Compound; Symmetry; System; Theory; Remark; Result
ordered Zr0.5Ti0.5Si0.5Ge0.5; Pm; ε_[010] = -1.6%, uniaxial; SevenNet-l3i5 (machine-learned potential); -; cell volume per atom 17.1 Å3/atom
La2S2Te; I4/mmm; under an applied pressure of 6 GPa; DFT-PBEsol; doubtful; "orientationally averaged electronic relative permittivity ε_r,∞ 10.94; direction-averaged n(0) 3.307"
LaH2F; P6/mmm; ε_[11-20] = +1%, uniaxial; PET-OMAD-S (machine-learned potential); -; cell volume per atom 17.2 Å3/atom
ordered GaSe0.5S0.5; R3m; -; PBE+D3(BJ); -; formation enthalpy -0.64 eV/atom